* Ni$_{3}$In$_{7}$ [No. 229], neutral In vacancy (7-fold site), 40-site supercell, μ_Ni at the Ni-rich limit: hybrid DFT (HSE06) (remark: doubtful: it includes the strain energy of another functional's geometry) E$_{form}$ 0.95 eV
* AuAg [No. 164], neutral antisite Au on the Ag sublattice, 36-site supercell, μ_Au at the Au-rich limit: DFT-PBEsol E$_{form}$ -0.10 eV
* Si4Ge3Sn [Cmm2], neutral Si vacancy (next to 2 Ge and 2 Si), 32-atom cell, from the pure elements: SevenNet-0 (machine-learned potential) E$_{form}$ 1.67 eV
* Ti2Rh9Cu [P4/mmm], neutral Ti vacancy, 48-atom cell, from the pure elements: r²SCAN+rVV10 (remark: doubtful: it includes the strain energy of another functional's geometry) E$_{form}$ 5.03 eV